Simulation summary

Li2MgBi (F-43m); r²SCAN (remark: the magnetic order is undecided); largest atomic moment 0.19 μB; magnetisation 0.10 T; size of the spin polarisation at Fermi level 15 %; lead of parallel spins over the best other order 14 meV per magnetic atom
NiMnCl6 (R-3); r²SCAN; largest atomic moment 3.02 μB; magnetisation 0.36 T; lead of parallel spins over the best other order 2 meV per magnetic atom
PdAg2Cl4 (Cmce); r²SCAN; density 4.66 g/cm³; energy above competing phases 2 meV/atom; cohesive energy 2.80 eV/atom
TlF3 (Fd-3m); r²SCAN; density 4.47 g/cm³; energy above competing phases 65 meV/atom; cohesive energy 3.12 eV/atom [experiment: TlF3 (orthorhombic, Pnma): density 8.7 g/cm³]